Calculated properties

1. freestanding HfO₂ membrane with (101) faces and 6 cation layers, derived from the tetragonal P42/nmc polymorph, indexed on a 3.6 × 3.6 × 5.2 Å cell, with 2 H2O taken up on each face, doped with 2 La for Hf and 1 O vacancy per 45 Å² cell, dopants in the second cation layer at the face with the lower vacuum level before doping: r²SCAN on r²SCAN+rVV10 geometries (remark: not checked against measurements) ΔE_sol(La) (hex. La₂O₃ in, monoclinic HfO₂ out) -0.235 eV per La
2. substrate-free ultrathin film of anatase-type TiO₂ (parent space group I41/amd, (101) orientation, 6 cation layers), 2×1 surface cell, unpassivated surfaces, 1 La_Ti and 1 F_O co-doping per 39 Å² supercell, dopants in the central layers of the slab: r²SCAN on r²SCAN+rVV10 geometries (remark: not checked against measurements) solution energy (taking up hexagonal La2O3 and HF and giving off rutile TiO2 and H2O) 0.888 eV per La, absolute difference in vacuum-level step between the doped and undoped films 0.06 eV
3. isolated slab with 6 metal-atom layers built from bulk P21/c Hf₀.₅Zr₀.₅O₂ in the (111) orientation, Hf and Zr in alternate planes, bare, doped with 1 La for Hf and 1 interstitial H per 49 Å² cell, dopants in the middle layers: one-shot HSE06 on r²SCAN+rVV10 orbitals and geometries (remark: not checked against measurements) E_sol vs. La₂O₃ (hexagonal, consumed), H₂O (consumed) and HfO₂ (monoclinic, released) 0.986 eV per La
4. free-standing (001) slab of antipolar orthorhombic (Pbca) ZrO₂ with 6 cation layers, La one cation layer below the outermost, 2 La-for-Zr substitution and 1 missing O per 53 Å² cell, nothing adsorbed, axes of the 10.1 × 5.3 × 5.1 Å cell: LDA on r²SCAN+rVV10 geometries (remark: not checked against measurements) ΔE_sol(La) (hex. La₂O₃ in, monoclinic ZrO₂ out) -0.407 eV per La, doping-induced change in the vacuum level difference (dopant-side surface minus opposite surface) 1.19 eV